| Formula | Case | Method | Remark | Result |
|---|---|---|---|---|
| pristine MgO (100) facet | Mo atom (bonded to 6 C) of intact adsorbed Mo(CO)6, coverage 0.71 per nm² | PBEsol ΔSCF on r2SCAN+rVV10 geometries | not checked against measurements; a bond of the surface opens; less sure for a transition metal in a compound | core-level Mo 3d5/2 binding-energy shift (relative to Mo bonded to 6 C in gaseous hexacarbonylmolybdenum) -2.16 eV |
| amorphous SiO2 surface with F at an areal density of 4.1 atoms/nm² | Mo atom (in C8H24MoN4; bonded to 4 N, and to 2 O of the surface) of reacted Mo(NMe2)4 (inserted into a surface Si-O bond), coverage 0.69 per nm² | HSE06 ΔSCF on r2SCAN+rVV10 geometries | not checked against measurements; one small patch, and a learned potential made the glass; the surface is metastable, as it has a lower form; other products may be lower; less sure for a transition metal in a compound | core-level Mo 3d5/2 binding-energy shift (relative to Mo bonded to 4 N in gaseous Mo(NMe2)4) 0.64 eV |